DFT results

Q: What does PBEsol on r2SCAN+rVV10 geometries give for (In, Mo) co-doped anatase TiO₂ (2 In_Ti + 1 Mo_Ti in 16 f.u.) (energetically preferred among sampled configurations, mechanically free, C2 structure, axes a ≤ b of the anatase parent cell) (remark: not checked against measurements)?
A: The ⟨Z*aa⟩ of Mo is 6.14 e, the mean molybdenum dynamical effective charge along the b axis is 6.14 e, the average Born effective charge of Mo along the c axis is 6.92 e, the ⟨Z*aa⟩ of O is -3.04 e, the mean oxygen dynamical effective charge along the b axis is -3.04 e and the average Born effective charge of O along the c axis is -2.66 e.